DFT results

With DFT (PBEsol), we obtain for the (100) face of ScGaN2 (scandium gallium nitride) in Pmn21, No. 31 (5.0 Å film) an E_surf of 1.58 J/m^2.
Calculations on the (010) face of Cu2NiSn intermetallic in P21/m, No. 11 (6.4 Å film) with DFT (PBEsol) yield an E_surf of 1.25 J/m^2.
Calculations on the (11-20) face of MgZnO2 (magnesium zinc oxide) in P3m1, No. 156 (4.9 Å film) with CHGNet 0.3.0 (machine-learned potential) yield an E_surf of 1.01 J/m^2.
With DFT (PBEsol), we obtain for a (001)-oriented rock salt PbS surface (11.8 Å film) an E_surf of 0.23 J/m^2.
With MACE-MPA-0 (machine-learned potential), we obtain for the (100) face of TaTiRu2 intermetallic in Pmma, No. 51 (4.4 Å film) an E_surf of 2.00 J/m^2.
With DFT (PBEsol), we obtain for a (10-10)-oriented In3Al3SbP2As3 surface in P31m, No. 157 (6.2 Å film) an E_surf of 0.64 J/m^2.
Calculations on the (100) face of Hf3Ge2 (hafnium germanide) in P4/mbm, No. 127 (3.5 Å film) with r2SCAN meta-GGA (remark: doubtful: it includes the strain energy of another functional's geometry) yield an E_surf of 2.32 J/m^2.
Calculations on the (110) surface of B2 RuTi in Pm-3m (6.5 Å film) with r2SCAN meta-GGA (remark: doubtful: it includes the strain energy of another functional's geometry) yield an E_surf of 2.81 J/m^2.
Calculations on a (110)-oriented LiPS3 surface in C2/m, No. 12 (5.6 Å film) with vdW-DF2 (remark: doubtful: it includes the strain energy of another functional's geometry) yield an E_surf of 0.25 J/m^2.
With DFT-LDA, we obtain for the (010) surface of InGa4AlN6 in Cm (9.8 Å film) (remark: doubtful: it includes the strain energy of another functional's geometry) an E_surf of 1.99 J/m^2.
Calculations on the (11-20) face of TiAl intermetallic in P-6m2, No. 187 (4.3 Å film) with DFT (PBE) (remark: doubtful: it includes the strain energy of another functional's geometry) yield an E_surf of 1.51 J/m^2.
With DFT (PBE), we obtain for the (110) surface of MgCdSe2 in I-42d (8.5 Å film) (remark: doubtful: it includes the strain energy of another functional's geometry) an E_surf of 0.39 J/m^2.
Calculations on a (100)-oriented costibite CoSbS surface in Pmn21, No. 31 (8.9 Å film) with SevenNet-l3i5 (machine-learned potential) yield an E_surf of 0.88 J/m^2.
With PET-MAD-S 1.6 (machine-learned potential), we obtain for a (11-20)-oriented wurtzite ZnTe surface in P63mc, No. 186 (6.4 Å film) an E_surf of 0.34 J/m^2. Measurements on ZnTe (F-43m) find a surface energy of 0.56 J/m² ((110) face, fracture energy, fracture experiments).
Calculations on the (010) surface of CdZnTe2 in Cm (4.4 Å film) with DFT (PBEsol) yield an E_surf of 0.24 J/m^2.
Calculations on the (010) surface of FeB-type HfSi in Pnma (7.5 Å film) with PET-OMAD-S (machine-learned potential) yield an E_surf of 2.02 J/m^2.
With PET-OMat-S (machine-learned potential), we obtain for the (100) face of CsPbBr3 (cesium lead bromide) in I4/mcm, No. 140 (4.2 Å film) an E_surf of 0.16 J/m^2.
With PET-OMat-S (machine-learned potential), we obtain for a (110)-oriented B2 KCl surface (13.6 Å film) an E_surf of 0.18 J/m^2. Experiment gives KCl (Fm-3m) a mean surface energy of 0.11 J/m² (298 K).
Calculations on a (11-20)-oriented B8 AlAs surface (9.4 Å film) with DFT (PBEsol) yield an E_surf of 0.89 J/m^2.
With PET-MAD-S 1.6 (machine-learned potential), we obtain for a (100)-oriented GeSc2Te4 surface in I-4m2, No. 119 (8.9 Å film) an E_surf of 0.26 J/m^2.
Calculations on the (101) surface of CaCo2As2 in I4/mmm (3.7 Å film) with DFT (PBE) yield an E_surf of 0.94 J/m^2.
With AM05, we obtain for a (100)-oriented orthorhombic Ag3Sn surface (4.8 Å film) (remark: doubtful: it includes the strain energy of another functional's geometry) an E_surf of 0.84 J/m^2.
Calculations on the (110) surface of Co3Pd2 in I4/mmm (5.5 Å film) with DFT (PBEsol) yield an E_surf of 2.27 J/m^2.
With optB88-vdW, we obtain for a (001)-oriented MoGeSi surface in Cmcm, No. 63 (4.6 Å film) (remark: doubtful: it includes the strain energy of another functional's geometry) an E_surf of 1.91 J/m^2.
Calculations on the (110) surface of PtNi3 in P4/mmm (3.7 Å film) with EAM (force field) yield an E_surf of 2.28 J/m^2.
Calculations on a (101)-oriented CuAl2-type Ta2Ni surface in I4/mcm, No. 140 (7.5 Å film) with PET-MAD-S 1.6 (machine-learned potential) yield an E_surf of 3.00 J/m^2.
Calculations on the (11-20) face of NiCuAl intermetallic in P3m1, No. 156 (5.4 Å film) with DFT (PBE) yield an E_surf of 1.41 J/m^2.
With r2SCAN meta-GGA, we obtain for the (100) surface of TiVO4 in I-4m2 (3.8 Å film) (remark: doubtful: it includes the strain energy of another functional's geometry) an E_surf of 0.55 J/m^2.
Calculations on a (001)-oriented ε-FeSi surface (4.5 Å film) with DFT (PBE) (remark: doubtful) yield an E_surf of 2.00 J/m^2.
With DFT (PBEsol), we obtain for the (100) face of Hf4N3 (hafnium nitride) in I4/mmm, No. 139 (4.5 Å film) an E_surf of 1.80 J/m^2.
With DFT (PBEsol), we obtain for a (110)-oriented cubic ZnS surface (3.8 Å film) an E_surf of 0.44 J/m^2.
Calculations on the (010) face of MgCdZn2O4 (magnesium cadmium zinc oxide) in Amm2, No. 38 (11.8 Å film) with DFT-LDA (remark: doubtful: it includes the strain energy of another functional's geometry) yield an E_surf of 2.65 J/m^2.